Rh3Sn (P63/mmc) by r2SCAN → formation energy from the elements -0.3 eV/atom
FeCoB2 (P21/m, monoclinic) by r2SCAN → C46 1.6 GPa
C7H4AgNO2S2 (P21/c, monoclinic) by r2SCAN+rVV10 → C46 4.3 GPa
Ni9RuAl2 (P4/mmm, tetragonal) by r2SCAN → occupation n_3d per Ni atom 8.8, occupied Ni 3d band centre relative to E_F -2.25 eV, occupation n_4d per Ru atom 7.3, occupied Ru 4d band centre relative to E_F -3.39 eV, occupation n_3p per Al atom 2.5, occupied Al 3p band centre relative to E_F -4.39 eV
SrCuMg30O32 (P4/mmm, tetragonal) by HSE06 → magnitude of the largest Cu magnetic moment within atomic spheres 0.74 μ_B
zinc hydroxyfluoride (Pnma, orthorhombic) by r2SCAN → valence-band separation E_v1 − E_v2 0.00 eV
Ca3BiP (Pmmn) by r2SCAN+rVV10 → electron mass parallel to the a-axis 0.32 m_0, c-axis electron effective mass 0.50 m_0, electron effective mass along b 0.95 m_0
U3Pt4 (R-3) by r2SCAN → B_0 122 GPa
Sc2Fe3Si (P63/mmc, hexagonal) by r2SCAN → C11 266 GPa, C12 76.7 GPa, C13 46.1 GPa, C33 265 GPa, C44 75.0 GPa
Fr2NpO2Br4 (P21/c, monoclinic) by r2SCAN+U → energy above the convex hull 17 meV atom⁻¹, density 5.33 g/cc
C22H24CuN4O4 (P-1, triclinic) by r2SCAN+rVV10 → m_e* (DOS) 12 m_0, effective DOS N_c (T = 300 K) 1e+21 cm^-3, energy of the next same-spin conduction band above the lowest conduction band 1.39 eV, separation between the spin-up and spin-down conduction band minima 1.41 eV, hole effective mass 40 m_0, m*_DOS,h 9.4 m_0
yttrium thiophosphate (P-1, triclinic) by r2SCAN+rVV10 → occupation n_4d per Y atom 1.7, occupation n_3p per P atom 2.8, occupation n_3p per S atom 4.6, S 3p-band center vs. VBM (occupied states) -2.22 eV